DFT results

1. wurtzite AlN (P63mc), B on Al's site next to O on N's site, charge +1, Cs symmetry: RPBE at r2SCAN's lattice ⟨d(B–N)⟩ over 3 N neighbors of the defect B 1.532 Å, ⟨d(O–Al)⟩ over 3 Al neighbors of the defect O 1.845 Å